We ran r2SCAN meta-GGA on hexagonal Laves phase zirconium dialuminide and found that its nearest-neighbour spacing d(Al–Al) is 2.58 angstrom and its nearest-neighbour bond length d(Zr–Al) is 3.10 angstrom.
We ran r2SCAN meta-GGA on NdBiO4 (P2/c) and found that its nearest-neighbour bond length d(Bi–O) is 2.03 angstrom and its nearest-neighbour bond length d(Nd–O) is 2.39 angstrom.
We ran r2SCAN+rVV10 on InTa4Te6Se2 (Imm2, no. 44) and found that its nearest-neighbour bond length d(Ta–Se) is 2.51 angstrom, its nearest-neighbour bond length d(In–Te) is 2.71 angstrom and its nearest-neighbour bond length d(Ta–Te) is 2.73 angstrom.
We ran r2SCAN meta-GGA on Mg6InGa3 (P2_1/m, no. 11) and found that its nearest-neighbour bond length d(Mg–Ga) is 2.85 angstrom and its nearest-neighbour bond length d(Mg–In) is 3.07 angstrom.
When URu6P4 (P-6m2, no. 187) is calculated with r2SCAN meta-GGA, the nearest-neighbour bond length d(Ru–P) is 2.33 angstrom and the nearest-neighbour bond length d(U–P) is 2.97 angstrom.
We ran r2SCAN+rVV10 on InNpSnCl6 (P-31c, no. 163) and found that its nearest-neighbour bond length d(Np–Cl) is 2.75 angstrom, its nearest-neighbour bond length d(Sn–Cl) is 2.83 angstrom and its nearest-neighbour bond length d(In–Cl) is 3.14 angstrom.
We ran r2SCAN+U on V4O5F7 (P2_1, no. 4) and found that its nearest-neighbour bond length d(V–O) is 1.62 angstrom and its nearest-neighbour bond length d(V–F) is 1.85 angstrom.
We ran r2SCAN+U on Li3Ni2(CO3)4 (P1, no. 1) and found that its nearest-neighbour bond length d(C–O) is 1.25 angstrom, its nearest-neighbour bond length d(Ni–O) is 1.89 angstrom and its nearest-neighbour bond length d(Li–O) is 1.90 angstrom.
When Zr3Co8Cu (R3m) is calculated with r2SCAN meta-GGA, the nearest-neighbour spacing d(Co–Co) is 2.40 angstrom, the nearest-neighbour bond length d(Zr–Co) is 2.70 angstrom and the nearest-neighbour bond length d(Co–Cu) is 2.71 angstrom.
When Li3PaTe4 (P2/c) is calculated with r2SCAN+rVV10, the nearest-neighbour bond length d(Pa–Te) is 2.91 angstrom and the nearest-neighbour bond length d(Li–Te) is 2.93 angstrom.
When Zn2GaAl (C2/m) is calculated with r2SCAN meta-GGA, the nearest-neighbour bond length d(Zn–Ga) is 2.75 angstrom and the nearest-neighbour bond length d(Zn–Al) is 2.76 angstrom.
When AuGaTe4 (C2/m, no. 12) is calculated with r2SCAN+rVV10, the nearest-neighbour bond length d(Au–Te) is 2.68 angstrom and the nearest-neighbour bond length d(Ga–Te) is 2.82 angstrom.
When Rb2Na4Co2O5 (P42/mnm) is calculated with r2SCAN+U, the nearest-neighbour bond length d(Co–O) is 1.81 angstrom, the nearest-neighbour bond length d(Na–O) is 2.26 angstrom and the nearest-neighbour bond length d(Rb–O) is 2.77 angstrom.
We ran r2SCAN meta-GGA on Sc2CoNiC (P4/mmm, no. 123) and found that its nearest-neighbour bond length d(Co–C) is 1.78 angstrom, its nearest-neighbour bond length d(Sc–C) is 2.25 angstrom and its nearest-neighbour bond length d(Sc–Ni) is 2.87 angstrom.
When La2Pd5Pt (Pbam) is calculated with r2SCAN meta-GGA, the nearest-neighbour bond length d(La–Pd) is 2.97 angstrom, the nearest-neighbour spacing d(Pd–Pd) is 2.97 angstrom and the nearest-neighbour bond length d(Pd–Pt) is 2.97 angstrom.
When Ag2Au6Sn (C2/m, no. 12) is calculated with r2SCAN meta-GGA, the nearest-neighbour bond length d(Ag–Au) is 2.85 angstrom and the nearest-neighbour bond length d(Au–Sn) is 2.87 angstrom.
When Sr2IrPdAl4 (Amm2, no. 38) is calculated with r2SCAN meta-GGA, the nearest-neighbour bond length d(Ir–Al) is 2.52 angstrom, the nearest-neighbour bond length d(Pd–Al) is 2.57 angstrom, the nearest-neighbour bond length d(Sr–Ir) is 3.06 angstrom and the nearest-neighbour bond length d(Sr–Pd) is 3.06 angstrom.
We ran r2SCAN meta-GGA on Ca3Pd2Al9 (Immm, no. 71) and found that its nearest-neighbour bond length d(Pd–Al) is 2.59 angstrom, its nearest-neighbour spacing d(Al–Al) is 2.63 angstrom and its nearest-neighbour bond length d(Ca–Al) is 3.13 angstrom.
We ran r2SCAN meta-GGA on Nb12IrAu3 (Pmmm, no. 47) and found that its nearest-neighbour spacing d(Nb–Nb) is 2.52 angstrom, its nearest-neighbour bond length d(Nb–Ir) is 2.86 angstrom and its nearest-neighbour bond length d(Nb–Au) is 2.91 angstrom.
When NbVMo6 (Amm2, no. 38) is calculated with r2SCAN meta-GGA, the nearest-neighbour spacing d(Mo–Mo) is 2.70 angstrom, the nearest-neighbour bond length d(Nb–Mo) is 2.71 angstrom and the nearest-neighbour bond length d(V–Mo) is 2.71 angstrom.
We ran r2SCAN+U on NaPb2MoF8 (P2/m) and found that its nearest-neighbour bond length d(Mo–F) is 2.06 angstrom, its nearest-neighbour bond length d(Na–F) is 2.23 angstrom and its nearest-neighbour bond length d(Pb–F) is 2.38 angstrom.
We ran r2SCAN+rVV10 on H3TeSBr3 (P1, no. 1) and found that its nearest-neighbour bond length d(H–S) is 1.36 angstrom, its nearest-neighbour bond length d(H–Br) is 2.07 angstrom, its nearest-neighbour bond length d(H–Te) is 2.34 angstrom and its nearest-neighbour bond length d(Te–Br) is 2.57 angstrom.
We ran r2SCAN meta-GGA on Mg3TiTa3N8 (R-3m, no. 166) and found that its nearest-neighbour bond length d(Ti–N) is 2.06 angstrom, its nearest-neighbour bond length d(Ta–N) is 2.10 angstrom and its nearest-neighbour bond length d(Mg–N) is 2.19 angstrom.
We ran r2SCAN meta-GGA on La2IrIn8 (P4/mmm, no. 123) and found that its nearest-neighbour bond length d(Ir–In) is 2.78 angstrom, its nearest-neighbour spacing d(In–In) is 2.93 angstrom and its nearest-neighbour bond length d(La–In) is 3.31 angstrom.